[rev-vdW-DF2 on r²SCAN+rVV10 geometries] amorphous SiOCN with 11% H (modelled as Si40O40N18C10H14), reaction Si-N + NH3 → Si-NH2 + H-N of one molecule with one Si-N bond, mean over 3 typical bonds (remark: barely checked against measurements; the glass is a bond-switching model; probably about 0.2 eV too low, to judge by coupled cluster on molecules; at some sites the attacked bond doesn't fully break; at some sites a higher saddle may lie on the way): saddle-point energy (isolated molecule + pristine glass taken as zero) = 2.72 eV
[one-shot HSE06 on r²SCAN+rVV10 orbitals and geometries] freestanding Hf0.5Zr0.5O2 membrane with (100) faces and 6 cation layers, derived from the polar oIII polymorph (Pca2_1), polar axis c, Hf and Zr in alternate planes, 1×2 cell, bare, doped with 1 Si for Hf per 51 Å² cell, dopants in the outermost cation layer at the face with the lower vacuum level before doping (remark: not checked against measurements; the doped film is only metastable; the k-mesh can miss a band edge): ionisation energy (face with the higher vacuum level before doping) = 8.36 eV, ionisation energy (face with the lower vacuum level before doping) = 8.10 eV, electron affinity (face with the higher vacuum level before doping) = 3.01 eV, electron affinity (face with the lower vacuum level before doping) = 2.76 eV, computed energy band gap (counting any surface states) = 5.35 eV
[optB88-vdW//rev-vdW-DF2] the reaction NiCp(NO)* → Ni(NO)* + (Cp)* on Ni-terminated δ-Ni2Si(100) (axes b < a < c) (remark: the same calculation in rev-vdW-DF2 missed its lab check): activation energy from the adsorbed reactant = 1.05 eV, TS energy vs. gas-phase reactant = -1.82 eV
[r²SCAN+rVV10 on rescaled rev-vdW-DF2 geometries] Si-terminated (112) slab of tetragonal WSi2 with Sb substituted at one Si site 4.4 Å below the surface (remark: the same calculation in rev-vdW-DF2 missed its lab check on pure metals): substitution energy of Sb for Si (Sb referenced to gas-phase SbH3 minus 3/2 H2, Si to solid Si) = 0.73 eV
[DFT-PBEsol] Ge-substituted rutile TiO2 (1 Ge_Ti per 8-f.u. cell), (101) layer lattice-matched to MoO2 by in-plane strain, P1 symmetry, axes labeled as in ideal rutile (remark: the same calculation in PBEsol on the r2SCAN+rVV10 structure missed its lab check): aa component of the electronic dielectric tensor = 5.83, clamped-ion permittivity along the b axis = 6.09, high-frequency relative permittivity parallel to the c axis = 7.79
[B3LYP-D4/C-PCM with no outer waters] [TaO(C3H2O4)(OH)2(H2O)]⁻ anion in water, distorted octahedral, singlet, ligand bound by 2 carboxyl O; ligand, in any protonation state: malonate: Ta–O(carboxyl) distance = 2.104 Å, Ta–oxo bond length = 1.764 Å, Ta–O_OH distance = 1.966 Å, r(Ta–O_water) = 2.427 Å
[HSE06 on r²SCAN geometries (VASP)] Si (P63/mmc, #194), substitutional boron atom occupying the silicon site at the (0001) stacking fault of type I3 (T2), in the q = -1 charge state (remark: not checked against measurements): ΔE_seg (site adjacent to the fault plane, nearest position, negative = segregation favored) = -0.012 eV, minimum segregation energy among sites near the fault, negative if attractive = -0.041 eV
[transition-state theory on r²SCAN+rVV10] amorphous Al2O3 with 7.2×10¹⁴ OH/cm², (ethylcyclopentadienyl)(pyrrolyl)ruthenium adsorbed, 1.11 nm² supercell, gas pressure 10 Pa (remark: not checked against measurements; one patch of a glass that a learned potential made; the slab has a lower form): common logarithm of the fraction of sites occupied by the intact molecule at equilibrium at 250 °C, disregarding reactions = 0.0
[r²SCAN-D4//ωB97X-D3(BJ)] gas-phase ion-pair formation e⁻ + Zr(OtBu)4 → Zr(OtBu)3⁺ + OtBu⁻ + e⁻ (remark: not checked against measurements): thermodynamic energy threshold E_thr at 0 K = 8.59 eV
[DFT (LDA)] rock salt GaN with Mg on 8.33% of the cation sites and Nb on 4.17% of the cation sites, stress-free, one quasi-random Ga42Mg4Nb2N48 cell (remark: the same calculation in HSE06 missed its lab check): computed energy band gap (counting any defect levels) = 1.13 eV
[optB88-vdW//rev-vdW-DF2] H2O adsorbed on Ru(0001) (remark: the same calculation in rev-vdW-DF2 missed its lab check on binding energies): Gibbs adsorption energy within the harmonic approximation at 200 °C and 10 Pa = 0.45 eV, Gibbs adsorption energy within the harmonic approximation at 300 °C and 10 Pa = 0.65 eV, Gibbs adsorption energy within the harmonic approximation at 400 °C and 10 Pa = 0.85 eV
[PBEsol ΔSCF on r²SCAN+rVV10 geometries] α-cristobalite SiO2(101) surface with 4.9 single silanol groups per nm², C atom (bonded to 3 H and C; 1.4 Å above the adsorbate-free surface's top heavy atom; one of 2 alike) of intact adsorbed InEt3, surface coverage 0.61 nm⁻² (remark: not checked against measurements): core-level C 1s binding-energy shift (relative to C bonded to 3 H and C in gaseous InEt3) = -0.93 eV
[RPBE//rev-vdW-DF2] decomposition of adsorbed star-like C4 to adsorbed CCC and an adsorbed C atom over Mo(321), star-C4: three bare carbon atoms around a fourth: activation energy from the adsorbed reactant = 0.22 eV
[B3LYP-D4/C-PCM] 1st TS of Ge-O scission in GeO2 wet etching (etchant HCl, water solvent, cluster model Ge(OH)2F-OGe(OH)3), 3 further explicit waters, etchant at 1 mol/L, its parts already together, associative path; at this point: Ge-Cl forms: length of the Ge–O bond to the leaving group = 1.751 Å, imaginary frequency magnitude = 85 cm-1, germanium–chlorine separation along the forming bond = 3.360 Å, angle between the forming bond and the leaving-group bond = 82 deg
[LAK on r²SCAN geometries] amorphous oxide with a metal composition of In:Ga:Zn = 4:2:3, In atom (bonded to 6 O at 2.08 to 2.39 Å), no defects, quench #3 (remark: such values missed their lab check, which had only other elements; a learned potential made the glass): ¹¹⁵In quadrupole coupling C_Q (eQV_zz/h) = -310 MHz
[HSE06 on r²SCAN geometries] amorphous-phase InGaZnO4, In atom (bonded to 6 O; 3.69 Å from the defect) at an O vacancy holding one H (charge -1; as H on metal; the missing O was bonded to 1 In, 1 Ga and 1 Zn; nearest metals In at 1.5 Å, Ga at 1.6 Å, Ga at 2.6 Å, Ga at 3.5 Å and Ga at 3.6 Å) (remark: such values missed their lab check, which had only other elements; a learned potential made the glass; the structure isn't a minimum in HSE06; metals trap two of the electrons, and in HSE06 such forms are almost never as stable as charge +1): ¹¹⁵In quadrupole coupling C_Q (eQV_zz/h) = -113 MHz
[LAK + Boltzmann transport with a constant relaxation time] fully lithiated graphite (LiC6), r2SCAN-optimized geometry (remark: the same calculation in r2SCAN missed its lab check on Hall coefficients for a constant mean free path; so anisotropic that a polycrystal's value can lie far from the mean): 295 K ordinary Hall coeff. (low field, B along a, − for electrons, + for holes) = -2.73 ×10⁻¹⁰ m³/C, 295 K low-field ordinary Hall coefficient (B along c, electrons negative, holes positive) = 0.477 ×10⁻¹⁰ m³/C, orientationally averaged weak-field ordinary Hall coefficient at 295 K = -1.66 ×10⁻¹⁰ m³/C
[RPBE] an O vacancy near the interface of orthorhombic Hf0.5Zr0.5O2(100) on amorphous Al2O3, 0.0 Å into the amorphous Al2O3 from interface 1, total charge 0, reaction: among the atoms of the O vacancy + H2, a step that breaks Al-H and Al-H and forms Zr-H and Hf-H (remark: one path at one site in one model; the products have a lower arrangement; not checked against measurements): ΔE = E_final − E_initial = 0.21 eV
[DFT-PBEsol] Sb on the Si site at the Σ11 (113)[1-10] symmetric tilt grain boundary in fluorite CoSi2, one solute per 0.94 nm² of boundary area (remark: not checked against measurements; the fracture surfaces are metastable): Δ(2γ_int) per solute atom in the Rice-Wang model, solute at its most stable site on either fracture surface (negative = embrittling) = -2.02 eV
[r²SCAN+rVV10//rev-vdW-DF2] atomic Hf on the Hf/N-terminated HfN(100) surface, in-plane cell area 1.03 nm² (remark: not checked against measurements; lies above a mixture of thinner and denser layers in rev-vdW-DF2; the program warned about an electronic state; may be too high, as it was run without spin): adlayer formation energy per adsorbate at 1.9/nm², with bulk Hf as the reference state = 1.58 eV, adlayer formation energy per adsorbate at 3.9/nm², with bulk Hf as the reference state = 0.96 eV, adlayer formation energy per adsorbate at 5.8/nm², with bulk Hf as the reference state = 0.65 eV, adlayer formation energy per adsorbate at 6.8/nm², with bulk Hf as the reference state = 0.54 eV, adlayer formation energy per adsorbate at 7.8/nm², with bulk Hf as the reference state = 0.34 eV
[LAK on r²SCAN geometries] amorphous In-Zn oxide (In:Zn = 1:2), O atom (bonded to 2 In and 1 Zn; to 3 In and 1 Zn without the defect; 2.12 Å from the defect) at an O vacancy (charge +2; the missing O was bonded to 3 In and 2 Zn; nearest metals Zn at 2.2 Å, In at 2.4 Å, In at 2.4 Å, Zn at 2.4 Å and In at 2.6 Å) (remark: such values missed their lab check; a learned potential made the glass): ¹⁷O quadrupolar coupling constant C_Q = 4.11 MHz
[ωB97M-V/SMD//B3LYP-D4] the aqueous cleavage of the Si-O bond of Si(OH)3-OC2H5 (a cluster model of deposited SiO2) by HF2⁻, 3 further explicit waters, etchant at 1 mol/L, associative path (remark: this method missed its lab check): relative electronic energy of the pre-reactive complex (separated reactants set to zero) = -60.3 kJ mol⁻¹, ΔE_elec of TS1 (Si–F formation, H transfer) vs. separated reactants = -25.9 kJ mol⁻¹, E_el(INT1, adduct) − E_el(separated reactants) = -44.3 kJ mol⁻¹, ΔE_elec of transition state TS2 (2-fold H transfer) vs. separated reactants = -33.3 kJ mol⁻¹, ΔE_elec of INT2 (adduct) vs. separated reactants = -55.3 kJ mol⁻¹, relative electronic energy of TS3 (Si-O scission, separated reactants set to zero) = -47.5 kJ mol⁻¹
[CCSD(T)//ωB97X-D3(BJ)] gas-phase electron-impact dissociative ionization e + BHF2 → BHF⁺ + F + 2e (remark: not checked against measurements): thermodynamic energy threshold E_thr at 0 K = 15.32 eV
[DFT-HSE06] Cu8BaAs4 (I4/m, #87), r2SCAN-optimized geometry: ρλ along the a axis at constant λ = 40.8 ×10⁻¹⁶ Ω m², ρλ along the c axis at constant λ = 12.7 ×10⁻¹⁶ Ω m², resistivity × mean free path (constant MFP, based on direction-averaged conductivity) = 23.5 ×10⁻¹⁶ Ω m²
[DFT-HSE06] baddeleyite (ZrO2), H_i-H_i, charge -1, spin 1/2, about C1 symmetry, nucleus: Zr with 7 O at 2.11 to 2.29 Å and 1 H at 2.40 Å, with the most spin (remark: hardly checked against measurements for such a metal; this charge is never the stable one; much of the isotropic part may be the PAW potential's error; the isotropic part is numerically unsure by about 3 MHz; the orbital term is left out, and may be large; the isotropic part lacks core polarization): isotropic ⁹¹Zr HFCC = 67.0 MHz
[B2GP-PLYP-D3(BJ)//ωB97X-D3(BJ)] the gas-phase dissociative ionization e⁻ + SiF3(NMe2) → SiF2(NMe2)⁺ + F + 2 e⁻ (remark: not checked against measurements): thermodynamic energy threshold E_thr at 0 K = 13.96 eV
[rev-vdW-DF2] CH3CO on Ni(111): sum of net atomic Bader charges over the adsorbate = -0.39 e, Δφ on adsorption at 0.85 nm² per adsorbate = -0.41 eV, highest-frequency harmonic mode of the adsorbate = 3013 cm-1
[ωB97M-V/C-PCM//B3LYP-D4] aqueous cleavage of the Si-Si bond of Si(OSiH3)(SiH3)2-SiH3 (a cluster model of silicon under its native oxide) by water, associative reaction in pure water with 3 more waters included explicitly (remark: this method missed its lab check): ΔG of the reactant complex vs. separated reactants (25 °C) = 32.2 kJ mol⁻¹, ΔG_TS1 vs. isolated reactants (Si–O bond making plus 2 H transfers, T = 25 °C) = 108.7 kJ mol⁻¹, Gibbs free energy of the first intermediate (adduct) relative to the separated reactants at 25 °C = 108.3 kJ mol⁻¹, ΔG(TS2, Si–Si cleavage) vs. separated reactants at 25 °C = 122.3 kJ mol⁻¹, relative Gibbs energy ΔG of INT2 (bond cleaved, incoming group bound to the central atom, 25 °C, separated reactants as zero) = 117.4 kJ mol⁻¹, relative Gibbs energy of the post-reaction complex (25 °C, separated reactants as zero) = -67.4 kJ mol⁻¹
[rev-vdW-DF2 + harmonic transition-state theory] diffusion of subsurface O toward the Pt(111) surface, 2.1 O/nm², subsurface (≤ 2.15 Å deep) → surface, most stable site of each: common logarithm of the first-order rate constant (s⁻¹) at 200 °C = 5.2, common logarithm of the first-order rate constant (s⁻¹) at 300 °C = 6.6, common logarithm of the first-order rate constant (s⁻¹) at 400 °C = 7.6
[ωB97X-D3(BJ)] the gas-phase reaction Si(CH3)2(N(CH3)2)2 + cyclo[NHSiH2NHSiH2] → Si(CH3)2(N(CH3)2)(cyclo[NSiH2NHSiH2]) + HN(CH3)2, second reactant: a molecular model of a silazane ring of two Si; surface modeled: silicon nitride (remark: a structure keeps a stray imaginary mode): activation entropy ΔS‡ at 298 K and 1 bar for the singlet pathway from isolated reactants = -197.4 J/(mol K), ZPE contribution to ΔH‡ relative to the separated reactants on the singlet surface = 9.6 kJ mol⁻¹
[r²SCAN-D4//ωB97X-D3(BJ)] gas-phase dissociative ionization e⁻ + Ni(NMe2)2 → Ni(NMe2)⁺ + NMe2 + 2 e⁻ (remark: not checked against measurements; a ground state's spin is unsure): thermodynamic energy threshold E_thr at 0 K = 9.80 eV
[transition-state theory on r²SCAN+rVV10] amorphous TiO2 with 4.1 OH per nm², reaction C5H7O2* + H2 → Hacac + H* at a full inhibitor layer of acetylacetone (enol) (bound by Hacac + OH* → C5H7O2* + H2O; 2.0 per nm²), 1.46 nm² cell, gas at 10 Pa (remark: this method missed its lab check on layers' densities and losses; one patch of a glass that a learned potential made): Arrhenius activation energy referenced to the adsorbed state at 250 °C = 1.60 eV, log10(A / s⁻¹) for the reaction from the adsorbed state at 250 °C = 11.3, log10 of the rate constant from the adsorbed state in s⁻¹ at 250 °C = -4.1, E_a,des of the gaseous product at 250 °C (Arrhenius) = 0.72 eV, log10 of the pre-exponential factor for product desorption in s⁻¹ at 250 °C = 18.1, log10(k_des/s⁻¹) of the gaseous product at 250 °C = 11.2